[SevenNet-l3i5 (machine-learned potential)] intermetallic VIr7 (#187): formation enthalpy = -0.3 eV per atom
[r²SCAN] Pd3Sn4 (C2/m): formation enthalpy = -0.4 eV per atom